Calculated properties

When Al<sub>5</sub>Ni<sub>2</sub>Sc in I4/mmm is calculated with r2SCAN, the unscreened plasma energy of free electrons is 5.22 eV, the least unscreened plasma energy over polarisations is 4.02 eV, the lowest plasmon is 16.63 eV, the sunlight absorbed by an opaque piece is 41 %, the daylight through a 10 nm film is 25 % and the width of hyperbolic range is 0.00 eV.